Calculated properties

Within r2SCAN+rVV10//rev-vdW-DF2, the reaction RuO(cymene)* → RuO* + cymene* on Ru(10-15) (cymene: p-cymene) (remark: the same calculation in rev-vdW-DF2 missed its lab check; a bond is so stretched that an adsorbate may be little more than its pieces; the path may not begin at the reactant's pose) is found to have an activation energy (E$_{a}$) relative to the adsorbed reactant state of 0.25 eV.
N(CH$_{3}$)$_{3}$(ads) → CH$_{3}$N(CH$_{2}$)CH$_{3}$(ads) + H(ads) on the Mo(110) surface was studied in optB88-vdW//rev-vdW-DF2 (remark: the same calculation in rev-vdW-DF2 missed its lab check), where its activation energy (E$_{a}$) relative to the adsorbed reactant state equals 0.68 eV and its apparent activation barrier, referenced to the gas-phase reactant equals -0.56 eV.